We ran DFT-PBEsol on K5CsSb2 (P3m1, No. 156) and found that its formation energy is -0.40 eV/atom.

We ran DFT-PBEsol on Cu3Ni3Co (I4mm, No. 107) (remark: doubtful) and found that its formation energy is 0.06 eV/atom.

When SnSc3O (Pm-3m, No. 221) is calculated with RPA@r²SCAN, the formation energy is -1.57 eV/atom.

When Ag2CuSe (C2/m, No. 12) is calculated with DFT-PBEsol, the formation energy is 0.02 eV/atom.

When Al4BP5 (R3m, No. 160) is calculated with DFT-HSE06, the formation energy is -0.51 eV/atom.

When CaC2-II is calculated with PET-OMat-S (machine-learned potential), the formation energy is -0.08 eV/atom. Experiment gives CaC2 (α) a formation enthalpy of -62.8 kJ/mol (298 K).

We ran PET-OMat-S (machine-learned potential) on In2Os2LaB (P4/mmm, No. 123) and found that its formation energy is -0.18 eV/atom.

We ran DFT-PBEsol on ZrScP4 (P6/mmm) and found that its formation energy is -0.53 eV/atom.

We ran r²SCAN+SOC on C4H7BrINS2 (Cc, No. 9) (remark: doubtful: it includes the strain energy of another functional's geometry) and found that its formation energy is -0.17 eV/atom.

We ran DFT (LDA) on NbPbF6 (Fm-3m, No. 225) and found that its formation energy is -2.88 eV/atom.

When Ga2RuTi6 (P-62m, No. 189) is calculated with DFT-HSE06, the formation energy is -0.42 eV/atom.

When BaSrScBiO6 (R3) is calculated with MACE-MPA-0 (machine-learned potential), the formation energy is -2.56 eV/atom.

When Al4Ni2IrPt (Amm2, No. 38) is calculated with TM (remark: doubtful: it includes the strain energy of another functional's geometry), the formation energy is -0.77 eV/atom.

We ran DFT-PBEsol on FeIrNiAl (Pmmm) and found that its formation energy is -0.35 eV/atom.

When Tl2NiF6 (P-3m1, No. 164) is calculated with DFT-r2SCAN, the formation energy is -1.95 eV/atom.

When In3B2P5 (P4/mmm, No. 123) is calculated with DFT-PBEsol, the formation energy is 0.45 eV/atom.